Calculated properties

cubic perovskite CaNbO$_{3}$ in Pm-3m
functional: MACE-MPA-0 (machine-learned potential)
polycrystalline longitudinal elastic wave velocity v$_{l}$: 7.824 km s⁻¹
transverse acoustic velocity v$_{T}$ in polycrystalline form: 3.801 km s⁻¹
Debye temperature from elastic constants: 538.4 K

antiperovskite Sr3SnO in Pm-3m
functional: DFT (PBEsol)
polycrystalline longitudinal elastic wave velocity v$_{l}$: 4.493 km s⁻¹
transverse acoustic velocity v$_{T}$ in polycrystalline form: 2.792 km s⁻¹
Debye temperature from elastic constants: 307.1 K

MoCo3 in Pm-3m
functional: r2SCAN meta-GGA
remark: doubtful
polycrystalline longitudinal elastic wave velocity v$_{l}$: 6.739 km s⁻¹
transverse acoustic velocity v$_{T}$ in polycrystalline form: 3.726 km s⁻¹
Debye temperature from elastic constants: 550.7 K

InS (indium sulfide) in Fm-3m
functional: DFT (PBEsol)
polycrystalline longitudinal elastic wave velocity v$_{l}$: 3.956 km s⁻¹
transverse acoustic velocity v$_{T}$ in polycrystalline form: 1.627 km s⁻¹
Debye temperature from elastic constants: 196.4 K

ordered AlP$_{0.75}$As$_{0.25}$ in Amm2
functional: r2SCAN+D4
polycrystalline longitudinal elastic wave velocity v$_{l}$: 7.532 km s⁻¹
transverse acoustic velocity v$_{T}$ in polycrystalline form: 4.276 km s⁻¹
Debye temperature from elastic constants: 513.7 K

rock-salt HfN in Fm-3m
functional: MACE-MPA-0 (machine-learned potential)
polycrystalline longitudinal elastic wave velocity v$_{l}$: 5.758 km s⁻¹
transverse acoustic velocity v$_{T}$ in polycrystalline form: 3.061 km s⁻¹
Debye temperature from elastic constants: 449.3 K
experimental value: Debye temperature 291 K (NaCl type, 298 K, diffraction, X-ray Debye-Waller factors)

L12 Pt$_{3}$Pb
functional: SevenNet-l3i5 (machine-learned potential)
polycrystalline longitudinal elastic wave velocity v$_{l}$: 3.449 km s⁻¹
transverse acoustic velocity v$_{T}$ in polycrystalline form: 1.438 km s⁻¹
Debye temperature from elastic constants: 186.0 K

CsRbSnCl$_{6}$ (cesium rubidium tin chloride) in F-43m
functional: SevenNet-l3i5 (machine-learned potential)
polycrystalline longitudinal elastic wave velocity v$_{l}$: 2.229 km s⁻¹
transverse acoustic velocity v$_{T}$ in polycrystalline form: 1.195 km s⁻¹
Debye temperature from elastic constants: 123.9 K

Nb$_{6}$AlAs (niobium aluminum arsenide) in Pm-3
functional: PET-MAD-S 1.6 (machine-learned potential)
polycrystalline longitudinal elastic wave velocity v$_{l}$: 5.293 km s⁻¹
transverse acoustic velocity v$_{T}$ in polycrystalline form: 2.849 km s⁻¹
Debye temperature from elastic constants: 366.5 K

InAl$_{2}$AsSb$_{2}$ in Cm
functional: DFT-LDA
polycrystalline longitudinal elastic wave velocity v$_{l}$: 4.513 km s⁻¹
transverse acoustic velocity v$_{T}$ in polycrystalline form: 2.529 km s⁻¹
Debye temperature from elastic constants: 276.6 K

HfIr2 in Fd-3m
functional: PET-OMat-S (machine-learned potential)
polycrystalline longitudinal elastic wave velocity v$_{l}$: 4.499 km s⁻¹
transverse acoustic velocity v$_{T}$ in polycrystalline form: 2.252 km s⁻¹
Debye temperature from elastic constants: 293.2 K

antifluorite Mg$_{2}$Ge
functional: DFT (PBEsol)
polycrystalline longitudinal elastic wave velocity v$_{l}$: 5.963 km s⁻¹
transverse acoustic velocity v$_{T}$ in polycrystalline form: 3.748 km s⁻¹
Debye temperature from elastic constants: 442.0 K
experimental value: Debye temperature 488 K

Cu in Fm-3m
functional: DFT-LDA
remark: doubtful
polycrystalline longitudinal elastic wave velocity v$_{l}$: 5.446 km s⁻¹
transverse acoustic velocity v$_{T}$ in polycrystalline form: 2.597 km s⁻¹
Debye temperature from elastic constants: 392.7 K
experimental value: longitudinal speed of sound 4759 m/s (fcc, bulk waves), transverse speed of sound 2.25 km/s (torsion wave in bar), Debye temperature 315 K (3-layer polytype, calorimetric, Debye curve fitted where Cm = half of 3R)

vacancy-ordered double perovskite Cs2PtCl6 in Fm-3m, No. 225
functional: PET-OMat-S (machine-learned potential)
polycrystalline longitudinal elastic wave velocity v$_{l}$: 2.336 km s⁻¹
transverse acoustic velocity v$_{T}$ in polycrystalline form: 1.337 km s⁻¹
Debye temperature from elastic constants: 138.0 K

omega-Ti
functional: DFT (PBEsol)
polycrystalline longitudinal elastic wave velocity v$_{l}$: 6.543 km s⁻¹
transverse acoustic velocity v$_{T}$ in polycrystalline form: 3.649 km s⁻¹
Debye temperature from elastic constants: 475.4 K
experimental value: Ti (P63/mmc): longitudinal speed of sound 6170 m/s, or 6.17 km/s (293 K), transverse speed of sound 3.1 km/s, Debye temperature 430 K (approximate value)

LiIn3 in Pm-3m, on the lattice of YIn3
functional: DFT (PBE)
polycrystalline longitudinal elastic wave velocity v$_{l}$: 2.531 km s⁻¹
transverse acoustic velocity v$_{T}$ in polycrystalline form: 1.190 km s⁻¹
Debye temperature from elastic constants: 136.0 K

Mn$_{2}$AgTe$_{4}$ (manganese silver telluride) in Fd-3m
functional: PET-OMat-S (machine-learned potential)
polycrystalline longitudinal elastic wave velocity v$_{l}$: 3.164 km s⁻¹
transverse acoustic velocity v$_{T}$ in polycrystalline form: 1.400 km s⁻¹
Debye temperature from elastic constants: 155.7 K

La$_{2}$CdS$_{4}$ (lanthanum cadmium sulfide) in Fd-3m
functional: MACE-MPA-0 (machine-learned potential)
polycrystalline longitudinal elastic wave velocity v$_{l}$: 4.182 km s⁻¹
transverse acoustic velocity v$_{T}$ in polycrystalline form: 1.944 km s⁻¹
Debye temperature from elastic constants: 211.5 K

cubic GeS in Fm-3m
functional: DFT-LDA
polycrystalline longitudinal elastic wave velocity v$_{l}$: 5.712 km s⁻¹
transverse acoustic velocity v$_{T}$ in polycrystalline form: 3.521 km s⁻¹
Debye temperature from elastic constants: 437.1 K

Mg$_{4}$ZrSnO$_{8}$ (magnesium zirconium tin oxide) in F-43m
functional: MACE-MPA-0 (machine-learned potential)
polycrystalline longitudinal elastic wave velocity v$_{l}$: 7.009 km s⁻¹
transverse acoustic velocity v$_{T}$ in polycrystalline form: 3.695 km s⁻¹
Debye temperature from elastic constants: 540.8 K

GaP (gallium phosphide) in F-43m, lattice parameters set to GaAs values
functional: PET-OMat-S (machine-learned potential)
polycrystalline longitudinal elastic wave velocity v$_{l}$: 5.137 km s⁻¹
transverse acoustic velocity v$_{T}$ in polycrystalline form: 3.437 km s⁻¹
Debye temperature from elastic constants: 388.6 K
experimental value: unstrained GaP (F-43m): longitudinal speed of sound 6.32 km/s (298 K), transverse speed of sound 3.75 km/s, Debye temperature 446 K (300 K)

Y3PbC in Pm-3m
functional: PET-MAD-S 1.6 (machine-learned potential)
polycrystalline longitudinal elastic wave velocity v$_{l}$: 4.823 km s⁻¹
transverse acoustic velocity v$_{T}$ in polycrystalline form: 2.923 km s⁻¹
Debye temperature from elastic constants: 334.8 K

Au in Fm-3m
functional: CHGNet 0.3.0 (machine-learned potential)
polycrystalline longitudinal elastic wave velocity v$_{l}$: 2.555 km s⁻¹
transverse acoustic velocity v$_{T}$ in polycrystalline form: 0.655 km s⁻¹
Debye temperature from elastic constants: 84.66 K
experimental value: longitudinal speed of sound 3240 m/s, or 3.24 km/s (293 K, hard drawn), transverse speed of sound 1200 m/s (293 K, hard-drawn), Debye temperature 165 K (fcc, 0 K, calorimetric)

antiperovskite Sc$_{3}$TlC
functional: DFT (PBE)
polycrystalline longitudinal elastic wave velocity v$_{l}$: 5.787 km s⁻¹
transverse acoustic velocity v$_{T}$ in polycrystalline form: 3.641 km s⁻¹
Debye temperature from elastic constants: 447.9 K

MoIrSi (molybdenum iridium silicide) in F-43m
functional: PET-OMat-S (machine-learned potential)
polycrystalline longitudinal elastic wave velocity v$_{l}$: 5.439 km s⁻¹
transverse acoustic velocity v$_{T}$ in polycrystalline form: 2.485 km s⁻¹
Debye temperature from elastic constants: 326.1 K

MnFePt$_{6}$ intermetallic in Fm-3m
functional: PET-OMat-S (machine-learned potential)
polycrystalline longitudinal elastic wave velocity v$_{l}$: 4.157 km s⁻¹
transverse acoustic velocity v$_{T}$ in polycrystalline form: 2.076 km s⁻¹
Debye temperature from elastic constants: 281.0 K

NaCu$_{2}$ intermetallic in Fd-3m
functional: MACE-MPA-0 (machine-learned potential)
polycrystalline longitudinal elastic wave velocity v$_{l}$: 4.231 km s⁻¹
transverse acoustic velocity v$_{T}$ in polycrystalline form: 2.303 km s⁻¹
Debye temperature from elastic constants: 302.9 K

LiPbH3 in Pm-3m, on the lattice of LiBaH3
functional: PET-MAD-S 1.6 (machine-learned potential)
polycrystalline longitudinal elastic wave velocity v$_{l}$: 2.890 km s⁻¹
transverse acoustic velocity v$_{T}$ in polycrystalline form: 1.796 km s⁻¹
Debye temperature from elastic constants: 252.7 K

Al4PAs2Sb in Cm
functional: DFT (PBE)
polycrystalline longitudinal elastic wave velocity v$_{l}$: 5.730 km s⁻¹
transverse acoustic velocity v$_{T}$ in polycrystalline form: 3.287 km s⁻¹
Debye temperature from elastic constants: 375.2 K

rock-salt ZnO
functional: PET-OMat-S (machine-learned potential)
polycrystalline longitudinal elastic wave velocity v$_{l}$: 5.971 km s⁻¹
transverse acoustic velocity v$_{T}$ in polycrystalline form: 2.928 km s⁻¹
Debye temperature from elastic constants: 451.1 K
experimental value: ZnO (P63mc): longitudinal speed of sound 6.33 km/s, Debye temperature 415 K; ZnO (zincite, P63mc): transverse speed of sound 2.95 km/s

L10 AlMn
functional: DFT (PBE)
polycrystalline longitudinal elastic wave velocity v$_{l}$: 6.861 km s⁻¹
transverse acoustic velocity v$_{T}$ in polycrystalline form: 4.023 km s⁻¹
Debye temperature from elastic constants: 561.6 K

GaAl$_{3}$As$_{3}$Sb in Pmm2
functional: DFT (PBEsol)
polycrystalline longitudinal elastic wave velocity v$_{l}$: 5.204 km s⁻¹
transverse acoustic velocity v$_{T}$ in polycrystalline form: 2.938 km s⁻¹
Debye temperature from elastic constants: 335.5 K